DFT results

Pca21-phase Hf₀.₅Zr₀.₅O₂ doped with 6.25% Al and 6.25% Gd (cation-site basis) and containing 3.12% compensating O vacancies (O-site basis) (fully relaxed, one Hf₁₄Zr₁₄Al₂Gd₂O₆₂ SQS, uniform shift-across (SA) switching path through Pbcm, O passing through the cation planes) was studied in DFT-PBEsol (remark: the same calculation in r2SCAN+rVV10 missed its lab check; real films switch at far lower fields), where its intrinsic coercive field from the path's steepest slope (forward) equals 15.0 MV/cm and its intrinsic coercive field from the path's steepest slope (backward) equals 16.6 MV/cm.

aqueous [TiF4(OH)(H2O)]²⁻ (octahedral, doublet) was studied in ωB97M-V/SMD//B3LYP-D4 with 12 explicit outer waters, where its total intrinsic atomic orbital charge on the outer waters equals -0.49 e.

Within r2SCAN+rVV10, a C atom (bonded to N and 2 C; one of 2 alike) of intact adsorbed benzotriazole on distorted cubic TaN(100) without adsorbates (0.65 nm⁻² coverage) (remark: the thin slab distorts; the surface is metastable, as it has a lower form) is found to have a bond length C-N of 1.37 Å, a bond length C-C of 1.40 Å and a height above the adsorbate-free surface's top heavy atom of 2.1 Å.

Sulfur at the oxygen position in ZrSiO₄ in I4₁/amd was studied in DD-RSH-CAM (remark: this charge state isn't settled), where its distance from the S atom to its nearest neighbour, O (charge +4) equals 1.59 Å, its displacement of the S atom from the lattice site (charge +4) equals 1.05 Å, its distance from the S atom to its nearest neighbour, O (charge +2) equals 1.65 Å, its displacement of the S atom from the lattice site (charge +2) equals 0.74 Å, its distance from the S atom to its nearest neighbour, Si (charge 0) equals 2.01 Å and its displacement of the S atom from the lattice site (charge 0) equals 0.20 Å.

Within DFT-r2SCAN, a Ga atom (bonded to 5 O at 1.87 to 2.11 Å) in amorphous In-Ga oxide (In:Ga = 1:5) (defect-free, quenched sample 6) (remark: such values missed their lab check; a learned potential made the glass) is found to have a quadrupole coupling C_Q of ⁷¹Ga of 13.1 MHz and a field-gradient asymmetry η of 0.55.

Within DFT-r2SCAN, TiSi2 in Cmcm (C49 structure, axes a < c < b, in tension along [100], other stresses relaxed) (remark: past the first instability in r2SCAN) is found to have a lowest phonon frequency (over a small supercell's wavevectors without the translations, negative if imaginary, at 15% tensile strain) of -1.94 THz.

a single O vacancy near where noncrystalline Al₂O₃ meets the (11-20) face of ZnO (0.5 Å into the amorphous Al2O3 from interface 1, at a site bonded to 2 Al + 1 Zn, Fermi level at the VBM of ZnO, against O2 molecules) was studied in DFT-r2SCAN (remark: one site in one model; not checked against measurements), where its formation energy (charge 0) equals 5.97 eV.

The recoil ejection of CuH from the surface of H-modified Cu(111) (13.7 H nm⁻² added to the bare surface) (CuH with its shared ligands kicked outward normal to the surface, its Cu bonded to 9 surface Cu and 2 surface H atoms, its H atoms making 2 bonds to surface Cu, Cu 0.79 Å under the uppermost atom, 0.66 nm², 0 K) was studied in DFT-r2SCAN, where its mean Bader charge of the Cu bonded to it (before the kick) equals 0.11 e and its mean Bader charge of the H bonded to it (before the kick) equals -0.25 e.